## bare (111)-oriented Rh, band of the rock of NH2 bonded to N and Rh (mixed with the twist of NH2 bonded to N and Rh; bend of NH bonded to N and two Rh; one mode per cell) at the reacting site after the step N2H4 → NHNH2* + H* (N2H4 dissociates at a bond to H), A_cell = 1.0 nm²
rev-vdW-DF2 results
remark: not checked against measurements; the product may have lower forms
infrared band strength per cell for out-of-plane polarisation: 0.0 km/mol

## an N vacancy near the interface of Si4O5N2 on Si(001), 1.7 Å into the amorphous Si4O5N2 from interface 1, at a site bonded to 3 Si
TASK results
remark: one site in one model; the carrier is trapped on other atoms nearby; its rebonding leaves an atom further out short of a bond; the same calculation in HSE06 missed its lab check
(+1/0) charge transition level above the Si VBM: 0.29 eV

## aqueous-phase Hf–O bond scission in the cluster model Hf(OH)3–OAl(OH)2(H2O) of doped or mixed HfO2, etchant OH⁻, 1 M etchant, +3 explicit H2O, hydrolytic cleavage
ωB97M-V/C-PCM//B3LYP-D4 results
remark: this method missed its lab check; includes the metal's uptake of water; the metal may hold too few waters; forms with a further bridge, which can be much lower, were left out
free energy barrier to Hf–O bond breaking measured from the isolated reactants at 25 °C: -107.9 kJ mol⁻¹

## non-crystalline In-Zn oxide of metal composition In:Zn = 1:2, H atom (neighbours Zn at 1.60 Å (which has 3 O), Zn at 1.73 Å (3 O), Zn at 2.19 Å (3 O); nearest O at 2.42 and 2.63 Å) at an O vacancy holding one H (charge -1; as H on metal; the missing O was bonded to 4 Zn; nearest metals Zn at 1.7 Å, Zn at 1.7 Å, Zn at 1.9 Å, Zn at 2.3 Å and Zn at 3.2 Å)
r2SCAN meta-GGA results
remark: such values missed their lab check, which had only other elements; a learned potential made the glass; it may ionize in a larger cell; metals trap two of the electrons, and in HSE06 such forms are almost never as stable as charge +1
²H C_Q: 0.056 MHz
asymmetry parameter η of the electric field gradient tensor: 0.76

## zinc blende SiGe, (P_Ge–O_i) defect complex, an ordered alloy, charge 0, spin 1/2, about Cs symmetry, nucleus: Ge with 4 Si at 2.40 to 2.41 Å, 7.86 Å from the atom with the most spin, mean of 4 alike
HSE06 hybrid DFT results
remark: this charge is never the stable one; probably depends on the cell's size; sensitive to the k-mesh; rough, as it's sensitive to the k-mesh; the isotropic part lacks core polarization
⁷³Ge Fermi contact hyperfine interaction: -12.4 MHz
anisotropic ⁷³Ge hyperfine coupling constant b (A∥ = a + 2b): -0.23 MHz

## Zn-substituted perovskite SrHfO3 (1 Zn on Sr sites per 8 formula units), σ = 0, SG Pm, apc ≤ bpc ≤ cpc, single-domain, T = 0 K, constant strain
DFT (PBEsol) results
remark: not checked against measurements
b-axis relative permittivity between −1 and +1 MV/cm: 26.9
field-induced polarization along b at 1 MV/cm: 2.29 μC/cm2
Wst (1 MV/cm, E ∥ b): 1.14 J/cm³

## zinc blende gallium arsenide (F-43m), Ga_As, spin-polarized, total moment 1 μB at charge state -1 and 0 μB at charge state -2
HISS results
remark: such barriers missed their lab check, and real ones can be far lower
classical electron capture barrier at charge -1 from the configuration coordinate diagram: 0.17 eV
Eb (Marcus), electron capture, q = -1: 0.26 eV
Marcus barrier for valence-band hole capture by the -2 charge state: 0.33 eV

## hafnium diboride (HfB2) (P6/mmm), C trapped at a vacancy of B, C with 3 neighboring B, incl. vacancy formation, μ_C from CH4 with H2 released, μ_B from pure B
r2SCAN meta-GGA results
remark: not checked against measurements
energy of solution ΔE_sol (ZPE not included): 3.42 eV
dissolution energy including zero-point vibrational energy: 2.85 eV